Relaxed structures from a DFT study of the reaction Sb2(g) → Sb2* (adsorption of a growth species) on clean AlAs(001)-c(4×4)β

They can include metastable forms, forms that only their symmetry keeps from distorting, and reference structures, such as a clean host or a free molecule. Many lattices were held, and may come from another functional. Learned potentials proposed many of the starting structures, and made any amorphous part.

A slab (24 Al, 38 As, 12 H and 2 Sb atoms), relaxed in r2SCAN+rVV10 with the first 28 atoms held:
76
Lattice="11.331 0 0 0 11.331 0 0 0 25" pbc="T T F"
H 0.594 0.594 6
H 6.259 0.594 6
H 2.239 2.239 6
H 7.904 2.239 6
H 5.072 5.072 6
H 10.737 5.072 6
H 0.594 6.259 6
H 6.259 6.259 6
H 2.239 7.904 6
H 7.904 7.904 6
H 5.072 10.737 6
H 10.737 10.737 6
As 1.416 1.416 6.994
As 7.082 1.416 6.994
As 4.249 4.249 6.994
As 9.915 4.249 6.994
As 1.416 7.082 6.994
As 7.082 7.082 6.994
As 4.249 9.915 6.994
As 9.915 9.915 6.994
Al 2.833 0 8.41
Al 8.498 0 8.41
Al 0 2.833 8.41
Al 5.665 2.833 8.41
Al 2.833 5.665 8.41
Al 8.498 5.665 8.41
Al 0 8.498 8.41
Al 5.665 8.498 8.41
As 4.248 1.462 9.832
As 1.462 4.234 9.826
As 7.121 4.205 9.825
As 4.229 7.112 9.81
As 9.912 7.113 9.815
As 1.423 9.909 9.82
As 7.128 9.928 9.82
As 9.89 1.449 9.851
Al 5.759 0.091 11.222
Al 0.012 5.666 11.207
Al 5.671 5.656 11.175
Al 2.868 8.553 11.232
Al 8.599 8.598 11.24
Al 0.015 0.02 11.25
Al 2.893 2.889 11.288
Al 8.534 2.875 11.327
As 7.124 7.115 12.484
As 4.279 10.029 12.541
As 1.424 1.471 12.638
As 1.458 7.085 12.621
As 4.327 4.286 12.722
As 9.951 4.301 12.684
As 7.142 1.446 12.812
As 9.994 9.924 12.764
Al 5.656 8.512 13.797
Al 3.027 0.214 13.996
Al 8.631 5.908 13.977
Al 11.276 2.787 14.113
Al 2.7 5.54 14.062
Al 0.099 8.435 14.145
Al 8.659 0.049 14.235
Al 5.678 2.891 14.243
As 4.222 7.128 15.221
As 1.724 9.969 15.339
As 6.933 9.771 15.416
As 1.184 4.314 15.546
As 7.171 4.616 15.454
As 4.393 1.361 15.64
As 9.772 7.352 15.553
As 9.9 1.53 15.713
As 5.803 6.152 16.813
As 3.271 8.691 16.822
Sb 0.499 0.314 17.028
Sb 2.485 2.535 17.033
As 10.539 5.62 17.048
As 8.677 4.224 17.336
As 7.174 8.199 17.259
As 5.369 10.013 17.272

A slab (24 Al, 38 As, 12 H and 2 Sb atoms), relaxed in r2SCAN+rVV10 with the first 28 atoms held:
76
Lattice="11.331 0 0 0 11.331 0 0 0 25" pbc="T T F"
H 0.594 0.594 6
H 6.259 0.594 6
H 2.239 2.239 6
H 7.904 2.239 6
H 5.072 5.072 6
H 10.737 5.072 6
H 0.594 6.259 6
H 6.259 6.259 6
H 2.239 7.904 6
H 7.904 7.904 6
H 5.072 10.737 6
H 10.737 10.737 6
As 1.416 1.416 6.994
As 7.082 1.416 6.994
As 4.249 4.249 6.994
As 9.915 4.249 6.994
As 1.416 7.082 6.994
As 7.082 7.082 6.994
As 4.249 9.915 6.994
As 9.915 9.915 6.994
Al 2.833 0 8.41
Al 8.498 0 8.41
Al 0 2.833 8.41
Al 5.665 2.833 8.41
Al 2.833 5.665 8.41
Al 8.498 5.665 8.41
Al 0 8.498 8.41
Al 5.665 8.498 8.41
As 9.894 1.422 9.816
As 4.257 1.452 9.821
As 1.457 4.247 9.811
As 7.109 4.237 9.823
As 4.231 7.109 9.826
As 9.901 7.143 9.831
As 1.438 9.892 9.831
As 7.138 9.901 9.848
Al 5.71 0.039 11.226
Al 2.92 2.918 11.238
Al 8.543 2.86 11.24
Al 0.05 5.725 11.184
Al 5.706 5.709 11.223
Al 11.286 11.289 11.23
Al 2.894 8.557 11.275
Al 8.589 8.574 11.333
As 1.463 1.405 12.484
As 9.994 4.283 12.554
As 7.141 7.111 12.642
As 4.348 9.933 12.645
As 7.101 1.488 12.686
As 4.28 4.343 12.701
As 1.418 7.152 12.677
As 9.937 9.972 12.876
Al 0.119 2.857 13.86
Al 2.746 11.246 13.918
Al 8.474 5.543 13.975
Al 5.717 2.958 14.118
Al 2.999 5.922 14.091
Al 5.808 8.588 14.103
Al 8.364 0.049 14.234
Al 0.098 8.513 14.26
As 4.179 1.343 15.274
As 1.534 4.28 15.267
As 10.095 1.584 15.413
As 7.34 4.084 15.529
As 9.948 6.783 15.485
As 4.49 7.176 15.587
As 1.49 10.042 15.611
As 7.105 9.901 15.726
As 3.407 9.049 16.806
As 5.153 10.958 16.779
As 11.245 5.175 16.868
Sb 2.718 2.706 17.011
As 6.574 5.792 17.046
As 9.838 3.158 17.283
As 8.391 7.237 17.309
Sb 0.356 1.074 17.436

A slab (24 Al, 38 As, 12 H and 2 Sb atoms), relaxed in r2SCAN+rVV10 with the first 28 atoms held:
76
Lattice="11.331 0 0 0 11.331 0 0 0 25" pbc="T T F"
H 0.594 0.594 6
H 6.259 0.594 6
H 2.239 2.239 6
H 7.904 2.239 6
H 5.072 5.072 6
H 10.737 5.072 6
H 0.594 6.259 6
H 6.259 6.259 6
H 2.239 7.904 6
H 7.904 7.904 6
H 5.072 10.737 6
H 10.737 10.737 6
As 1.416 1.416 6.994
As 7.082 1.416 6.994
As 4.249 4.249 6.994
As 9.915 4.249 6.994
As 1.416 7.082 6.994
As 7.082 7.082 6.994
As 4.249 9.915 6.994
As 9.915 9.915 6.994
Al 2.833 0 8.41
Al 8.498 0 8.41
Al 0 2.833 8.41
Al 5.665 2.833 8.41
Al 2.833 5.665 8.41
Al 8.498 5.665 8.41
Al 0 8.498 8.41
Al 5.665 8.498 8.41
As 9.905 1.43 9.824
As 4.249 1.452 9.83
As 1.475 4.229 9.827
As 7.104 4.224 9.83
As 4.205 7.132 9.812
As 9.911 7.13 9.83
As 1.443 9.901 9.832
As 7.107 9.926 9.822
Al 0.036 0.029 11.235
Al 5.682 0.029 11.241
Al 0.089 5.734 11.198
Al 5.648 5.694 11.176
Al 8.533 2.842 11.259
Al 2.919 2.887 11.29
Al 2.871 8.557 11.297
Al 8.565 8.601 11.255
As 10.02 4.263 12.535
As 7.054 7.165 12.524
As 1.513 1.406 12.643
As 7.094 1.433 12.728
As 4.256 4.369 12.715
As 1.462 7.133 12.727
As 4.295 9.961 12.677
As 9.962 9.987 12.723
Al 8.545 5.724 13.747
Al 0.164 2.951 13.96
Al 5.653 2.923 14.074
Al 5.636 8.455 14.065
Al 2.805 11.242 14.137
Al 0.118 8.649 14.151
Al 8.494 11.311 14.175
Al 2.889 5.77 14.253
As 7.266 4.386 15.313
As 9.855 7.036 15.297
As 10.017 1.59 15.368
As 4.249 1.458 15.474
As 7.056 9.813 15.531
As 1.442 4.217 15.57
As 4.323 7.217 15.693
As 1.627 9.779 15.682
As 10.872 5.257 16.726
As 9.05 3.418 16.76
As 6.239 6.13 16.78
As 8.088 7.964 16.787
Sb 0.241 0.187 17.088
As 5.764 0.42 17.101
Sb 2.643 1.831 17.593
As 4.016 11.068 18.482

A slab (24 Al, 38 As, 12 H and 2 Sb atoms), relaxed in r2SCAN+rVV10 with the first 28 atoms held:
76
Lattice="11.331 0 0 0 11.331 0 0 0 25" pbc="T T F"
H 0.594 0.594 6
H 6.259 0.594 6
H 2.239 2.239 6
H 7.904 2.239 6
H 5.072 5.072 6
H 10.737 5.072 6
H 0.594 6.259 6
H 6.259 6.259 6
H 2.239 7.904 6
H 7.904 7.904 6
H 5.072 10.737 6
H 10.737 10.737 6
As 1.416 1.416 6.994
As 7.082 1.416 6.994
As 4.249 4.249 6.994
As 9.915 4.249 6.994
As 1.416 7.082 6.994
As 7.082 7.082 6.994
As 4.249 9.915 6.994
As 9.915 9.915 6.994
Al 2.833 0 8.41
Al 8.498 0 8.41
Al 0 2.833 8.41
Al 5.665 2.833 8.41
Al 2.833 5.665 8.41
Al 8.498 5.665 8.41
Al 0 8.498 8.41
Al 5.665 8.498 8.41
As 9.906 1.436 9.82
As 4.224 1.47 9.819
As 1.462 4.25 9.827
As 7.111 4.222 9.832
As 4.207 7.113 9.825
As 9.929 7.11 9.85
As 1.422 9.91 9.834
As 7.147 9.902 9.794
Al 5.726 0.041 11.138
Al 0.016 0.035 11.249
Al 5.625 5.64 11.205
Al 2.898 2.92 11.294
Al 8.574 2.873 11.263
Al 0.075 5.701 11.257
Al 2.844 8.549 11.274
Al 8.596 8.6 11.261
As 7.079 7.132 12.478
As 4.349 9.962 12.533
As 7.109 1.444 12.623
As 1.45 1.47 12.628
As 10.056 4.209 12.656
As 4.267 4.292 12.793
As 1.463 7.126 12.758
As 9.944 10.014 12.789
Al 8.541 5.721 13.773
Al 3.099 0.186 13.894
Al 5.574 8.388 13.93
Al 5.706 2.779 14.128
Al 8.427 0.073 14.171
Al 0.149 2.862 14.186
Al 0.06 8.593 14.177
Al 2.811 5.67 14.29
As 7.21 4.434 15.317
As 9.782 7.099 15.346
As 1.741 10.079 15.277
As 6.88 9.844 15.385
As 4.214 1.53 15.589
As 9.801 1.554 15.567
As 4.303 7.181 15.593
As 1.397 4.223 15.762
As 8.929 3.529 16.821
As 10.789 5.335 16.813
As 6.21 6.186 16.759
As 8.019 8.125 16.79
As 5.208 11.056 16.894
As 3.13 9.568 17.191
Sb 1.38 0.433 17.251
Sb 9.957 11.06 17.447

A slab (24 Al, 38 As, 12 H and 2 Sb atoms), relaxed in r2SCAN+rVV10 with the first 28 atoms held:
76
Lattice="11.331 0 0 0 11.331 0 0 0 25" pbc="T T F"
H 0.594 0.594 6
H 6.259 0.594 6
H 2.239 2.239 6
H 7.904 2.239 6
H 5.072 5.072 6
H 10.737 5.072 6
H 0.594 6.259 6
H 6.259 6.259 6
H 2.239 7.904 6
H 7.904 7.904 6
H 5.072 10.737 6
H 10.737 10.737 6
As 1.416 1.416 6.994
As 7.082 1.416 6.994
As 4.249 4.249 6.994
As 9.915 4.249 6.994
As 1.416 7.082 6.994
As 7.082 7.082 6.994
As 4.249 9.915 6.994
As 9.915 9.915 6.994
Al 2.833 0 8.41
Al 8.498 0 8.41
Al 0 2.833 8.41
Al 5.665 2.833 8.41
Al 2.833 5.665 8.41
Al 8.498 5.665 8.41
Al 0 8.498 8.41
Al 5.665 8.498 8.41
As 9.905 1.44 9.834
As 4.239 1.459 9.824
As 1.459 4.239 9.824
As 7.109 4.221 9.825
As 4.221 7.11 9.825
As 9.908 7.129 9.816
As 1.44 9.905 9.834
As 7.13 9.908 9.816
Al 0.042 0.042 11.244
Al 5.701 0.023 11.193
Al 5.623 5.623 11.206
Al 0.023 5.701 11.194
Al 2.924 2.924 11.285
Al 8.549 2.876 11.275
Al 2.876 8.549 11.275
Al 8.606 8.605 11.262
As 7.105 7.105 12.466
As 1.48 1.479 12.623
As 7.083 1.453 12.644
As 9.975 4.298 12.643
As 1.454 7.084 12.644
As 4.299 9.974 12.642
As 4.283 4.283 12.808
As 9.995 9.996 12.776
Al 8.478 5.744 13.909
Al 5.745 8.479 13.909
Al 2.993 0.172 14.048
Al 0.173 2.992 14.049
Al 8.514 0.132 14.108
Al 0.131 8.513 14.107
Al 5.658 2.735 14.21
Al 2.735 5.657 14.208
As 9.998 1.622 15.423
As 7.131 4.346 15.398
As 4.346 7.131 15.396
As 9.852 7.125 15.375
As 7.126 9.852 15.376
As 1.621 9.997 15.42
As 4.214 1.437 15.73
As 1.438 4.215 15.73
As 5.156 5.157 16.591
As 9.033 3.461 16.823
As 10.836 5.313 16.798
As 3.46 9.032 16.82
As 5.313 10.835 16.798
As 8.343 8.341 16.983
Sb 0.211 0.209 17.222
Sb 9.819 9.823 18.504

A slab (24 Al, 38 As, 12 H and 2 Sb atoms), relaxed in r2SCAN+rVV10 with the first 28 atoms held:
76
Lattice="11.331 0 0 0 11.331 0 0 0 25" pbc="T T F"
H 0.594 0.594 6
H 6.259 0.594 6
H 2.239 2.239 6
H 7.904 2.239 6
H 5.072 5.072 6
H 10.737 5.072 6
H 0.594 6.259 6
H 6.259 6.259 6
H 2.239 7.904 6
H 7.904 7.904 6
H 5.072 10.737 6
H 10.737 10.737 6
As 1.416 1.416 6.994
As 7.082 1.416 6.994
As 4.249 4.249 6.994
As 9.915 4.249 6.994
As 1.416 7.082 6.994
As 7.082 7.082 6.994
As 4.249 9.915 6.994
As 9.915 9.915 6.994
Al 2.833 0 8.41
Al 8.498 0 8.41
Al 0 2.833 8.41
Al 5.665 2.833 8.41
Al 2.833 5.665 8.41
Al 8.498 5.665 8.41
Al 0 8.498 8.41
Al 5.665 8.498 8.41
As 9.902 1.436 9.825
As 4.236 1.464 9.833
As 1.464 4.235 9.833
As 7.104 4.228 9.816
As 4.228 7.103 9.815
As 9.915 7.131 9.829
As 1.436 9.902 9.824
As 7.132 9.914 9.829
Al 0.009 0.009 11.239
Al 5.693 0.032 11.207
Al 8.544 2.881 11.248
Al 0.032 5.693 11.207
Al 5.656 5.656 11.201
Al 2.881 8.544 11.247
Al 2.894 2.894 11.304
Al 8.631 8.631 11.282
As 7.132 7.131 12.472
As 1.436 1.436 12.62
As 7.125 1.442 12.646
As 9.964 4.282 12.622
As 1.442 7.125 12.645
As 4.281 9.963 12.621
As 4.293 4.292 12.781
As 10.001 10.001 12.835
Al 8.526 5.776 13.901
Al 5.776 8.525 13.899
Al 11.276 2.778 14.032
Al 2.778 11.275 14.032
Al 5.747 2.809 14.129
Al 2.809 5.747 14.129
Al 8.61 0.243 14.201
Al 0.243 8.609 14.201
As 4.257 1.321 15.426
As 1.322 4.257 15.427
As 7.158 4.413 15.388
As 9.911 7.119 15.366
As 4.413 7.157 15.387
As 7.12 9.911 15.364
As 10.059 1.524 15.721
As 1.524 10.057 15.721
As 8.025 8.026 16.707
As 8.983 3.464 16.81
As 10.842 5.282 16.806
As 3.465 8.982 16.809
As 5.282 10.84 16.804
As 5.856 5.856 17
Sb 2.637 2.637 17.225
Sb 4.34 4.339 18.511
